{"compound": "Zr₂AuAg(110) surface", "space_group": "P4mm, #99", "system": "7.4 Å film", "method": "BEEF-vdW", "E_vac − EF [eV]": 4.25}
{"compound": "Nb₃WMo₂", "system": "(010)-oriented film, about 8 Å thick ({100} on the underlying tetragonal axes), with Re for the outermost Mo", "method": "DFT-r2SCAN", "E_vac − EF [eV]": 3.87}
{"compound": "Hf₂Ta₃Si₄(010) surface", "space_group": "P2₁/c, #14", "system": "10.2 Å film", "method": "r²SCAN+SOC", "E_vac − EF [eV]": 3.69}
{"compound": "MgZnGa", "space_group": "P-6m2", "system": "(11-20) surface, 13.0 Å film", "method": "HSEsol", "E_vac − EF [eV]": 4.30}
{"compound": "CrAl₃(0001) surface", "space_group": "P6₃/mmc, #194", "system": "6.8 Å film", "method": "PBEsol+SOC", "E_vac − EF [eV]": 4.51}
{"compound": "BeSiSb2", "space_group": "I-42d", "system": "(110) surface, 6.1 Å film", "method": "DFT-r2SCAN", "remark": "doubtful", "E_vac − EF [eV]": 5.15}
{"compound": "La₂WMoC₃(010) surface", "space_group": "Cm, #8", "system": "8.5 Å film", "method": "DFT-HSE06", "E_vac − EF [eV]": 2.77}
{"compound": "Sc₂Zr₃N₄(101̄0) surface", "space_group": "P3̄m1, #164", "system": "5.6 Å film", "method": "DFT-r2SCAN", "E_vac − EF [eV]": 3.50}
{"compound": "HfTiVSe6", "space_group": "Cm", "system": "sheet, 2 layers", "method": "HSE06+D3(BJ)", "E_vac − EF [eV]": 6.17}
{"compound": "TiIrP", "space_group": "P-62m", "system": "(10-10) surface, 10.7 Å film", "method": "DFT-r2SCAN", "E_vac − EF [eV]": 3.99}
{"compound": "TaWN2", "space_group": "Cmc21", "system": "(110) surface, 12.2 Å film", "method": "DFT-HSE06", "E_vac − EF [eV]": 3.77}
{"compound": "BaHfAs₂(112̄0) surface", "space_group": "R3̄m, #166", "system": "10.0 Å film", "method": "DFT-PBEsol", "E_vac − EF [eV]": 3.49}
{"compound": "Ta2Se3", "space_group": "P21/m", "system": "(110) surface, 11.9 Å film", "method": "DFT (LDA)", "E_vac − EF [eV]": 3.74}
{"compound": "CaAu₂Si₂", "system": "(100)-oriented film, about 11 Å thick, with Ag for the outermost Au", "method": "DFT-r2SCAN", "E_vac − EF [eV]": 4.26}
{"compound": "CuFeSb(112̄0) surface", "space_group": "R3m, #160", "system": "6.1 Å film", "method": "SOGGA", "remark": "doubtful: the cells may differ in a second way, such as a distortion that only some of them made, so their differences needn't come from the stated change", "E_vac − EF [eV]": 4.58}
{"compound": "YCoRuGe2", "space_group": "I-4m2", "system": "(100) surface, 4.0 Å film", "method": "DFT-r2SCAN", "remark": "doubtful", "E_vac − EF [eV]": 4.34}
{"compound": "AgCu3", "space_group": "Imma", "system": "(001) surface, 14.8 Å film", "method": "DFT-PBEsol", "E_vac − EF [eV]": 4.63}
{"compound": "YZrBi(100) surface", "space_group": "I4/mmm, #139", "system": "8.5 Å film", "method": "r²SCAN+SOC", "E_vac − EF [eV]": 3.64}
{"compound": "CrB-type yttrium monosilicide(001) surface", "system": "17.1 Å film", "method": "DFT-PBEsol", "E_vac − EF [eV]": 3.22}
{"compound": "AgBrCl", "system": "neutral vacancy on the silver sublattice (VAg) in a sheet, 36-atom cell", "method": "DFT-PBEsol", "remark": "doubtful", "E_vac − EF [eV]": 6.23}
{"compound": "IrRhCo₂(100) surface", "space_group": "I4̄m2, #119", "system": "7.2 Å film", "method": "vdW-DF-cx", "E_vac − EF [eV]": 4.79}
{"compound": "MgGaAs", "space_group": "C2", "system": "(001) surface, 15.0 Å film", "method": "rVV10", "remark": "doubtful: the cell's symmetry or starting geometry may have kept it from a lower structure", "E_vac − EF [eV]": 3.49}
{"compound": "La₃Pt₂Cu₄(001) surface", "space_group": "C2/m, #12", "system": "8.0 Å film", "method": "DFT-PBEsol", "E_vac − EF [eV]": 3.26}
{"compound": "ZrCoSi", "space_group": "Pnma", "system": "(100) surface, 6.4 Å film", "method": "vdW-DF-cx", "E_vac − EF [eV]": 4.34}